Ag5Cu2Au in Pmm2 was studied in r²SCAN, where its average distance d_avg from Au to the 11 nearest atoms equals 2.820 Å.